Computed values

tetragonal WUN4 (P4/mmm), biaxial ε_∥ = +1.5%, (001) plane
functional: GGA-PBEsol
remark: without LO-TO splitting
highest phonon wavenumber at q = 0 (without LO–TO splitting): 714 cm^-1

orthorhombic ordered In0.25Al0.75P0.5Sb0.5 (Cmm2)
functional: SG4
remark: without LO-TO splitting
highest phonon wavenumber at q = 0 (without LO–TO splitting): 382 cm^-1

BaPd2 (P6/mmm)
functional: PET-OMAD-S (machine-learned potential)
remark: without LO-TO splitting
highest phonon wavenumber at q = 0 (without LO–TO splitting): 202 cm^-1

trigonal Ge3Sn8C (P3m1)
functional: MACE-MPA-0 (machine-learned potential)
remark: without LO-TO splitting
highest phonon wavenumber at q = 0 (without LO–TO splitting): 462 cm^-1

C15 Co2Zr, biaxial ε_∥ = +1.5%, (001) plane
functional: HSE
remark: without LO-TO splitting
highest phonon wavenumber at q = 0 (without LO–TO splitting): 307 cm^-1

Hf5AgIn4 (P4/mmm)
functional: PET-OMat-S (machine-learned potential)
remark: without LO-TO splitting
highest phonon wavenumber at q = 0 (without LO–TO splitting): 160 cm^-1

rhombohedral Fe8VHf3 (R3m)
functional: PET-OMat-S (machine-learned potential)
remark: without LO-TO splitting
highest phonon wavenumber at q = 0 (without LO–TO splitting): 358 cm^-1

AuIn2AsS2 (I-4m2)
functional: PET-MAD-S 1.6+D3(BJ) (machine-learned potential)
remark: without LO-TO splitting
highest phonon wavenumber at q = 0 (without LO–TO splitting): 294 cm^-1

tetragonal NiCo3 (P4/mmm)
functional: EAM (force field)
remark: without LO-TO splitting
highest phonon wavenumber at q = 0 (without LO–TO splitting): 316 cm^-1

tetragonal Ga4Fe3Mn (P4/mmm)
functional: DFT-LDA
remark: without LO-TO splitting
highest phonon wavenumber at q = 0 (without LO–TO splitting): 275 cm^-1

orthorhombic HgCr2N (Pmmn)
functional: PET-OMat-S (machine-learned potential)
remark: without LO-TO splitting
highest phonon wavenumber at q = 0 (without LO–TO splitting): 550 cm^-1

trigonal Hg3SnSTe3 (P3m1)
functional: SevenNet-l3i5 (machine-learned potential)
remark: without LO-TO splitting
highest phonon wavenumber at q = 0 (without LO–TO splitting): 163 cm^-1

tetragonal ZrBa2GeO6 (P4/mmm)
functional: rigid-ion Morse (force field)
remark: without LO-TO splitting
highest phonon wavenumber at q = 0 (without LO–TO splitting): 862 cm^-1

tetragonal PdMoTiHf (P4mm)
functional: GAM
remark: without LO-TO splitting
highest phonon wavenumber at q = 0 (without LO–TO splitting): 279 cm^-1

trigonal Sn8AuNi7 (P-3m1)
functional: HSE
remark: without LO-TO splitting
highest phonon wavenumber at q = 0 (without LO–TO splitting): 264 cm^-1

tetragonal BiIn2S (P4/mmm)
functional: GGA-PBEsol
remark: without LO-TO splitting
highest phonon wavenumber at q = 0 (without LO–TO splitting): 162 cm^-1

tetragonal Cu4Ni3Mo (P-4m2)
functional: GGA-PBEsol
remark: without LO-TO splitting
highest phonon wavenumber at q = 0 (without LO–TO splitting): 276 cm^-1

tetragonal Pd5FeV2 (P-4m2)
functional: MACE-MPA-0 (machine-learned potential)
remark: without LO-TO splitting
highest phonon wavenumber at q = 0 (without LO–TO splitting): 202 cm^-1

monoclinic NpNa5O6 (C2/m)
functional: GGA-PBEsol
remark: without LO-TO splitting
highest phonon wavenumber at q = 0 (without LO–TO splitting): 675 cm^-1

monoclinic C5H5Br5 (P2_1/c), at a pressure of 8 GPa
functional: PET-OMAD-S+D3(BJ) (machine-learned potential)
remark: without LO-TO splitting
highest phonon wavenumber at q = 0 (without LO–TO splitting): 3066 cm^-1

hexagonal Mg3S2Te (P6_3mc)
functional: SevenNet-0 (machine-learned potential)
remark: without LO-TO splitting
highest phonon wavenumber at q = 0 (without LO–TO splitting): 343 cm^-1

cubic SnCdLi2 (F-43m)
functional: DFT-LDA
remark: without LO-TO splitting
highest phonon wavenumber at q = 0 (without LO–TO splitting): 296 cm^-1

AlCo3Ag (R3m)
functional: MACE-MPA-0 (machine-learned potential)
remark: without LO-TO splitting
highest phonon wavenumber at q = 0 (without LO–TO splitting): 290 cm^-1

tetragonal TlZn2Y2 (P4/mbm)
functional: PET-OMAD-S (machine-learned potential)
remark: without LO-TO splitting
highest phonon wavenumber at q = 0 (without LO–TO splitting): 210 cm^-1

tetragonal NbScO4 (P-4m2)
functional: PET-OMat-S (machine-learned potential)
remark: without LO-TO splitting
highest phonon wavenumber at q = 0 (without LO–TO splitting): 629 cm^-1

rhombohedral AlYLa2O6 (R-3)
functional: SevenNet-0 (machine-learned potential)
remark: without LO-TO splitting
highest phonon wavenumber at q = 0 (without LO–TO splitting): 653 cm^-1

tetragonal Al2CuRh (P4/mmm)
functional: r²SCAN
remark: without LO-TO splitting
highest phonon wavenumber at q = 0 (without LO–TO splitting): 375 cm^-1

tetragonal MoTa2Ti (P4/mmm)
functional: PET-OMat-S (machine-learned potential)
remark: without LO-TO splitting
highest phonon wavenumber at q = 0 (without LO–TO splitting): 232 cm^-1

trigonal TaMg2S3 (P-3m1)
functional: DFT-LDA
remark: without LO-TO splitting
highest phonon wavenumber at q = 0 (without LO–TO splitting): 385 cm^-1

cubic Ge (Ia-3)
functional: PET-MAD-S 1.6 (machine-learned potential)
remark: without LO-TO splitting
highest phonon wavenumber at q = 0 (without LO–TO splitting): 248 cm^-1
observed: Ge (diamond, Fd-3m): highest zone-centre phonon = 300.7 cm⁻¹ (single crystal, 298 K, Raman scattering)

hexagonal CuZr6Te2 (P-62m)
functional: PET-MAD-S 1.6 (machine-learned potential)
remark: without LO-TO splitting
highest phonon wavenumber at q = 0 (without LO–TO splitting): 224 cm^-1

La2Ir4GeSn3 (P-4m2)
functional: PET-MAD-S 1.6 (machine-learned potential)
remark: without LO-TO splitting
highest phonon wavenumber at q = 0 (without LO–TO splitting): 225 cm^-1